Calculated properties

crystal  space group  system  functional  remark  result
amorphous In-Ga-Zn oxide (In:Ga:Zn = 1:3:2)  -  O atom (neighbours Ga at 1.93 Å (which has 5 O), Ga at 1.99 Å (5 O), Ga at 2.03 Å (4 O), In at 2.28 Å (5 O); 2.35 Å from the defect) at an O vacancy (charge 0; the missing O was bonded to 1 In and 2 Ga; nearest metals Ga at 1.6 Å, Ga at 1.8 Å, In at 2.5 Å, Ga at 3.0 Å and Zn at 3.2 Å), 1 eV broadening, energy scale calibrated to ZnO's measured peak  r2SCAN with half a core hole  not checked against measurements; a learned potential made the glass  absolute height of the 1st of 2 peaks in the oxygen K-edge absorption spectrum 1.26 Mb; peak absorption cross section at the oxygen K edge (2nd peak out of 2) 0.82 Mb
isolated Ta adatom on Au(111) under 3% biaxial tensile strain  -  -  r2SCAN+rVV10  a lower site may have been missed; the adatom is metastable, as it's lower once it enters or rearranges the surface  energy change on exchange with a surface atom -2.128 eV
InP  -  point defect Fe_In, charge -1, spin 2, about D2d symmetry, nucleus: Fe with 4 P at 2.43 Å, part of the defect and with the most spin  r2SCAN on HSE06 geometries  -  Voronoi spin population of the atom 3.509 electrons
reaction SiH3CH3* → CH3* + SiH3* on Si-terminated PtSi(011) (axes b < a < c) precovered with 17.7 Pt per nm²  -  supercell area of 1.58 nm²  r2SCAN+rVV10//rev-vdW-DF2  not checked against measurements; an adsorbed state may be short-lived; it may split as it lands; a bond is so stretched that an adsorbate may be little more than its pieces  reaction energy for separately adsorbed reactants and products -1.42 eV
normal-density SiO2 continuous random network generated by bond switching  -  reaction Si-O + HBr → Si-Br + H-O of one molecule with one Si-O bond, one 1.6 Å bond taken as typical, in a 155° Si–O–Si linkage with 4 O on the attacked Si and 2 Si on the leaving-group O, once the product has formed  r2SCAN+rVV10  the glass is a bond-switching model; the attacked bond doesn't fully break  Si–O distance for the scissile bond (attacked to departing atom) 1.79 angstrom; Si(attacked)–Br(molecule) distance 2.44 angstrom; separation of the migrating hydrogen from the molecule-derived bromine 3.82 angstrom; leaving O–transferred H separation 0.98 angstrom
gas-phase dissociative electron attachment e⁻ + AlMe2(dmae) → AlMe(dmae) + CH3⁻  -  dmae: 2-dimethylaminoethoxo  CCSD(T)//ωB97X-D3(BJ)  not checked against measurements  thermodynamic threshold (T = 0 K) 3.64 eV
(100)-oriented HfO2 surface  Pca2_1, #29  polar orthorhombic structure, axes b < c < a, 15.7 Å slab, cut between atomic planes 0.17 Å apart, with O outermost on both sides, reconstructed in a cell of 7.13 × 7.13 Å, on one of the slab's two faces, for the O atom 0.05 Å below the outermost atom  r²SCAN  may depend on the slab's thickness; not fully relaxed  Bader charge -1.28 e; minimum O-Hf distance 1.98 angstrom
β-Si3N4(0001) with NH2 and NH coverages of 6.0 and 6.0 nm⁻²  -  etch step (*N)2(*NH)Si(CH3) + HF(g) + H2O(g) → (*N)2SiF(CH3)···*NH2 + H2O(g) (HF adding across the Si-N back bond (to *NH), with H2O as the proton's relay), cell area 1.50 nm²  rev-vdW-DF2//r2SCAN+rVV10  r2SCAN+rVV10 missed its lab check on barriers; a better way to the gas may need less; a proton is already shared or passed in the adsorbed state  ΔE_overall (maximum of later-state minus earlier-state energy, incl. desorption) 1.95 eV
GaN  -  Si_Ga-In_Ga, charge +1, C1 symmetry, local vibrational mode: the 2nd highest of 7, mainly a stretch of N-Si  RPBE at r2SCAN's lattice  -  harmonic vibrational frequency 789 cm-1
Si  -  F_i-Pt_Si, charge-state-specific ground-state geometry  r²SCAN  -  transition level ε(0/-1) measured from the VBM 0.51 eV; pressure dependence of the (0/-1) level above E_V, d(E_T − E_V)/dP -32 meV/GPa; pressure coefficient of the depth of the (0/-1) charge transition level below the conduction band edge 15 meV/GPa
non-crystalline InGaZnO4  -  O atom (bonded to 1 Ga and 2 Zn; 2.80 Å from the defect) at an O vacancy with one H 2.1 Å away (charge -1; as H on metal; the missing O was bonded to 1 Ga and 2 Zn; the metals nearest to the vacant site are Zn at 1.4 Å, Ga at 1.6 Å, Zn at 2.8 Å, Zn at 3.4 Å and Zn at 3.6 Å)  HSE06 on r2SCAN geometries  such values missed their lab check; a learned potential made the glass; metals trap two of the electrons, and in HSE06 such forms are almost never as stable as charge +1  ¹⁷O NMR quadrupolar coupling parameter C_Q -4.07 MHz
in-plane diffusion of Ru in the Σ3 (111)/[1-10] symmetric tilt GB of BCC Mo  -  -  GGA-PBEsol  the same calculation in r2SCAN missed its lab check  energy of substitutional Ru above the most favourable Ru configuration there 0.00 eV; energy of the Ru interstitial/interstitialcy relative to the lowest-energy Ru configuration there 0.79 eV
non-crystalline In-Ga oxide of metal composition In:Ga = 1:2  -  H on metal at an O vacancy holding one H (charge +1)  LAK on r2SCAN geometries  such values missed their lab check, which had only other elements; a learned potential made the glass; some sites aren't minima in HSE06; some sites include a lasting rearrangement of the glass  ²H quadrupole coupling e²qQ/h (C_Q), average magnitude over 24 sites 0.072 MHz; smallest absolute ²H quadrupole coupling constant C_Q among 24 sites 0.041 MHz; maximum magnitude of the ²H quadrupolar coupling constant C_Q over 24 sites 0.101 MHz; 1σ scatter of absolute ²H C_Q values over 24 sites 0.016 MHz; average of abs(C_Q) for hydrogen-2 over the 5 sites where it is bound to 1 Ga 0.080 MHz; average of abs(C_Q) for hydrogen-2 over the 6 sites where it is bound to 2 Ga 0.073 MHz
Ta  Im-3m  Sc on Ta's site at the 1/2⟨111⟩ 71° mixed dislocation, Burgers vector 1/2⟨111⟩, line along ⟨111⟩, glide plane (110), one defect per 8.5 Å of line  r2SCAN on PBEsol geometries  this method missed its lab check  binding energy to the dislocation (positive = attractive) 0.58 eV
perovskite SrZrO3 with 1 Bi for Sr and 1 K for Sr in 8 formula units  -  lowest arrangement found, stress-free, space group P1, pseudocubic axes a ≤ b ≤ c, single domain at 0 K and fixed strain  GGA-PBEsol  the same calculation in r2SCAN+rVV10 missed its lab check; functionals give different space groups; the cell is polar, so this may be a frozen ferroelectric's response  mean static relative permittivity 52.7; static κ along the a axis 50.3; static κ along the b axis 61.9; ε_c(0) 45.9
rutile TiO2  P4_2/mnm, #136  point defect Re_Ti, charge state +3  r²SCAN  such values missed their lab check, which had only other elements  ΔE_B(Ti 2p) relative to the perfect crystal (initial state, mean of 2 atoms 3.1 Å from the defect centre) 0.04 eV; initial-state Ti 2p core-level binding energy shift relative to the pristine crystal for an atom 3.7 Å from the defect center -0.11 eV
hydrolysis of the Ge-Ge bond in GeH2(GeH3)-GeH3 (a cluster model of germanium) in aqueous solution  -  pure water, 6 explicit water molecules added, direct reaction, no adduct formed  r2SCAN-D4/SMD//B3LYP-D4  this method missed its lab check; in ωB97M-V/SMD it lies below a neighboring minimum, so is no barrier from that side  ΔG‡(TS2, H transfer) measured from the separated reactants at 25 °C 141.5 kJ/mol
ordered Hf0.5Zr0.5O2  Pc, #7  Si_Hf-Si_Hf, polar orthorhombic phase, Hf and Zr in alternate (001) planes, charge +1, spin 1/2, about C1 symmetry, nucleus: Zr with 7 O at 2.05 to 2.66 Å, 2.66 Å from the atom with the most spin  DD-PBE0 on HSE06 geometries  a lower, rearranged state exists; the isotropic part is numerically unsure by about 3 MHz; the isotropic part lacks core polarization  isotropic component of the ⁹¹Zr hyperfine tensor 2.65 MHz
non-crystalline In-Zn oxide of metal composition In:Zn = 2:1  -  O atom (bonded to 2 In and 2 Zn at 1.89 to 2.18 Å), quenched structure 5, no defects  r²SCAN  such values missed their lab check; a learned potential made the glass; the sign means little, as η is near 1  ¹⁷O NMR quadrupolar coupling parameter C_Q 1.80 MHz; asymmetry η_Q of the quadrupole coupling tensor 0.96
reaction Co(EtCp)2(g) + 14 O2(g) → Co(s) + 14 CO2(g) + 9 H2(g)  -  -  ωB97M(2) with measured sublimation enthalpies  the same calculation in ωB97M-V missed its lab check  heat of reaction at 298 K (ΔH) -56.58 eV
hexagonal La2O3  -  Si_La-Hf_La, charge +2, at a 4-fold site of O, C1 but nearly Cs symmetry, local vibrational mode: the 3rd highest of 4 found about its light atoms, mainly a stretch of O-Si  RPBE at r2SCAN's lattice  its lab check passed, but had no case like this  harmonic vibrational frequency 788 cm-1
amorphous InGaZnO_x (In/Ga/Zn molar ratio 2/1/3)  -  O atom (bonded to 4 Zn; 3.48 Å from the defect) at interstitial H (charge +1; as a hydroxyl; nearest metals Zn at 2.4 Å, Zn at 2.5 Å, Zn at 2.6 Å, Ga at 2.9 Å and Zn at 3.2 Å)  r²SCAN  not checked against measurements; a learned potential made the glass; includes a lasting rearrangement of the glass; without the cell's charged background, about 0.2 eV higher per unit of positive charge; with the core hole its sign may differ  initial-state chemical shift of the O 1s binding energy from its mean in the defect-free film 0.02 eV; defect-induced initial-state shift in the O 1s binding energy of the same atom -0.03 eV
intermediate of the gas-phase ligand exchange Ir(EtCp)(CO)2 + AlCl3 → IrCl(CO)2 + Al(EtCp)Cl2  -  S = 0, new bonds formed and old bonds not yet broken  PW6B95-D3(BJ)//ωB97X-D3(BJ)  not checked against measurements  enthalpy relative to the separated reactants at 298 K -22.0 kJ/mol
amorphous In-Ga-Zn oxide (In:Ga:Zn = 10:1:1)  -  O atom (bonded to 2 In and 1 Zn; 1.42 Å from the defect) at interstitial H (charge +1; as a hydroxyl; nearest metals In at 2.5 Å, In at 2.6 Å, In at 2.6 Å, In at 2.7 Å and In at 3.2 Å)  r²SCAN  not checked against measurements; a learned potential made the glass; without the cell's charged background, about 0.2 eV higher per unit of positive charge; with the core hole its sign may differ  initial-state chemical shift of the O 1s binding energy from its mean in the defect-free film -0.07 eV; defect-induced initial-state shift in the O 1s binding energy of the same atom 0.41 eV
clean AlN(000-1)-2×2 with Al adatoms  -  reaction NH2N(CH3)2(g) → NH2* + N(CH3)2* (dissociative adsorption; NH2 goes to the N rest atom and N(CH3)2 to the Al adatom) at an adatom and the nearest rest atom (bare Al and bare N), 1.00 nm² cell  transition-state theory on HSE06-D3(BJ)//r2SCAN+rVV10  r2SCAN+rVV10 missed its lab check on barriers  log10 of the number of barrier crossings per second per free site from the gas at 1 Torr, 1100 °C 3.9; log10 of the number of barrier crossings per second per free site from the gas at 1 Torr, 1350 °C 3.6; log10 of the number of barrier crossings per second per free site from the gas at 1 Torr, 1600 °C 3.5; log10 of the rate constant in s⁻¹ from the adsorbed state at 1100 °C 6.8; log10 of the rate constant in s⁻¹ from the adsorbed state at 1350 °C 7.8; log10 of the rate constant in s⁻¹ from the adsorbed state at 1600 °C 8.5
initially pristine α-Al2O3(1-102) after substitution of 2 Cl for each of 0.8 O atoms per nm²  -  1.22 nm² supercell  r2SCAN+rVV10  from a provisional projection  initial mean ICOHP of intact Al–O backbonds, surface Al later bonded to 1 added Cl -4.84 eV; ICOHP_avg,after of retained Al–O back bonds for surface Al coordinated by 1 added Cl -4.61 eV
surface dissociation step HCHO* + * → CH2* + O* on Al/Ru-terminated RuAl(110)  -  -  harmonic transition-state theory on RPBE//rev-vdW-DF2  -  log10 of the forward rate constant in s⁻¹ at 200 °C 5.5; log10 of the forward rate constant in s⁻¹ at 300 °C 6.9; log10 of the forward rate constant in s⁻¹ at 400 °C 7.8; log10 k_b (s⁻¹ per site, unit coverages) at 300 °C 0.5; log10 of the reactive sticking probability at 300 °C -2.8
gaseous Pd(OAc)2  -  name: bis(acetato)palladium  G0W0@ωB97X-D3(BJ)//ωB97X-D3(BJ)  not checked against measurements  binding energy of the occupied level numbered 1 from the HOMO, degenerate sets counted once 9.7 eV; binding energy of the occupied level numbered 2 from the HOMO, degenerate sets counted once 10.0 eV; binding energy of the occupied level numbered 3 from the HOMO, degenerate sets counted once 10.3 eV; binding energy of the occupied level numbered 4 from the HOMO, degenerate sets counted once 11.0 eV; binding energy of the occupied level numbered 5 from the HOMO, degenerate sets counted once 11.0 eV; binding energy of the occupied level numbered 6 from the HOMO, degenerate sets counted once 11.6 eV
Ir(EtCp)(cod) adsorbed on Ir(211) precovered with 1.1 (EtCp) per nm²  -  1.82 nm² cell, cod: 1,5-cyclooctadiene  optB88-vdW//rev-vdW-DF2  the same calculation in rev-vdW-DF2 missed its lab check on clean surfaces; the layer rearranges into a higher form than its reference, and a lower one may exist; an adsorbate's ring lies on the surface, and has nearly left its metal; the search may have missed a lower arrangement of the layer  adsorption energy (negative values indicate binding) -3.56 eV; adsorption energy penalty vs. the clean surface (positive = weaker binding) 0.60 eV
m-ZrO2  -  Nb_Zr-Cl_O, charge -1, spin 1/2, on the O site with 3 Zr at a mean 2.09 Å, about C1 symmetry, nucleus: O with 3 Zr at 2.05 to 2.16 Å, 3.42 Å from the atom with the most spin  HSE  -  isotropic ¹⁷O hyperfine constant A_iso -4.33 MHz; ¹⁷O anisotropic hfi parameter (A∥ − a)/2 -1.76 MHz; ¹⁷O NQCC -0.61 MHz; asymmetry of the EFG tensor 0.70; Voronoi spin population of the atom 0.018 electrons; s-orbital spin population in the atom's PAW sphere 0.001 electrons
h-BN  -  H_i-C_N, approximately trigonal (C_3v) centre, charge q = -1, spin state S = 1/2, lattice constants from experiment  HSE  this charge is never the stable one  spin population summed over all B atoms 0.65 electrons; spin population summed over all C atoms 0.07 electrons; spin population summed over all H atoms 0.19 electrons; spin population summed over all N atoms 0.09 electrons
Si dangling bond with two Si and one O back bonds near the Si(001)/Al2O3 interface  -  0.6 Å into the Si from interface 1, the upper (001) face of Si against Al2O3, total charge -1, reaction: Si-H + H in a bond of the channel → bare Si + H2  HISS  one path at one site in one model; the bonds that change differ from those named; the same calculation in HSE06 missed its lab check  E_a (forward) 1.45 eV; reverse barrier 1.22 eV; reaction energy, ΔE 0.23 eV